DFT results

Task: estimate the DD-PBE0 result for one added water molecule (whole or as two hydroxyls) in amorphous InGaZnO4 (cooled at 270 K/ps) (at a site beside a void where it rests at charge 0 as two hydroxyls, with O bonded to Ga at 1.91 Å, In at 2.22 Å, Zn at 2.35 Å, and O bonded to Zn at 2.00 Å, Zn at 2.06 Å, In at 2.25 Å) (remark: a learned potential made the glass; not checked against measurements, and a related check on crystals missed; one site in one model; includes a lasting rearrangement of the glass).
Answer: relative energy of the two-OH form (intact molecule taken as zero) -1.11 eV